According to r²SCAN+D3(BJ), Hf<sub>2</sub>ZrPbSe<sub>8</sub> in P3m1, #156 (remark: without LO-TO splitting) has a highest Γ-point phonon frequency of 259 cm⁻¹. At the SevenNet-l3i5 (machine-learned potential) level, LaAu<sub>4</sub>ZnIn in I-4m2, #119 (remark: without LO-TO splitting) shows a highest Γ-point phonon frequency of 199 cm⁻¹.